Computed values

the gas-phase dissociative electron attachment e⁻ + Ga(NEt2)3 → Ga(NEt2)2⁻ + NEt2 / r²SCAN-D4//ωB97X-D3(BJ) (remark: not checked against measurements) / thermochemical threshold energy at 0 K 1.32 eV
the gas-phase dissociative electron attachment e⁻ + SiCpMe → SiCp + CH3⁻ / PBE0-D3(BJ)//ωB97X-D3(BJ) (remark: not checked against measurements) / thermochemical threshold energy at 0 K 2.92 eV